According to DFT (LDA), BaNi2PbSi [I4mm] has a formation energy of -0.31 eV per atom.

At the PET-OMAD-S (machine-learned potential) level, ScHfMo2Ga2 [Amm2] shows a formation energy of -0.33 eV per atom.

At the PBE+U level, TlCo6InO8 [I4/m] shows a formation energy of -1.16 eV per atom.

According to rSCAN, LiIn [R-3m] (remark: doubtful: it includes the strain energy of another functional's geometry) has a formation energy of -0.22 eV per atom.

At the revPBE level, NaLiClI [P4/mmm] shows a formation energy of -1.58 eV per atom.

At the PBE+U level, BaMn4InO7 [Cmc2_1] shows a formation energy of -2.10 eV per atom.

According to MACE-MPA-0 (machine-learned potential), GeSi13 [Cm] has a formation energy of 0.00 eV per atom.

According to RPBE, scheelite-type hafnium(IV) silicate (remark: doubtful: it includes the strain energy of another functional's geometry) has a formation energy of -2.89 eV per atom. In the lab, HfSiO4 (hafnon (zircon structure), I41/amd) shows a formation enthalpy of -2050.6 kJ/mol (298 K, drop solution calorimetry).

According to DFT-PBEsol, CsMoH3 [Pm-3m] has a formation energy of 0.45 eV per atom.

According to DFT-PBE, Sc2GaAlS6 [R3] has a formation energy of -1.27 eV per atom.

According to DFT-PBE, MgAg2SiO4 [P-3m1] has a formation energy of -1.26 eV per atom.

According to DFT (LDA), Hf2Zr2NbN5 [Cm] has a formation energy of -2.29 eV per atom.

At the DFT-PBEsol level, RuRh [P-6m2] shows a formation energy of 0.02 eV per atom.

At the DFT-PBE level, a nanosheet of Ti2S3Se shows a formation energy of -1.26 eV per atom.

According to PET-MAD-S 1.6 (machine-learned potential), PbZnSe2 [P3m1] (remark: doubtful: it relaxed to a cell whose proportions differ from the given one's by over 8%) has a formation energy of -0.59 eV per atom.

At the PET-OMat-S (machine-learned potential) level, diiron silicide [P6_3/mmc] shows a formation energy of -0.27 eV per atom. Experimentally, Fe2Si (phase not stated) has a formation enthalpy of -77.9 kJ/mol, or -0.269 eV/atom.

According to DFT-PBEsol, Pt2Ni2SiGe3 [Pm] has a formation energy of -0.50 eV per atom.

According to DFT-PBE, Ta2NbMoC4 [Cm] has a formation energy of -0.48 eV per atom.

According to PET-OMAD-S (machine-learned potential), AuAg9InSn [P4mm] has a formation energy of -0.04 eV per atom.

According to DFT (LDA), RuCo3NiSi10 [Cm] (remark: doubtful: it includes the strain energy of another functional's geometry) has a formation energy of -0.52 eV per atom.

At the DFT (LDA) level, CdSn2ZnO4 [P4mm] (remark: doubtful: it includes the strain energy of another functional's geometry) shows a formation energy of -1.12 eV per atom.

At the PET-OMat-S (machine-learned potential) level, InScN2 [P3m1] shows a formation energy of -0.83 eV per atom.

At the DFT-PBE level, HfTiN2 [P-3m1] shows a formation energy of -1.37 eV per atom.

According to SevenNet-0 (machine-learned potential), K2TaNbO6 [Fm-3m] has a formation energy of -2.58 eV per atom.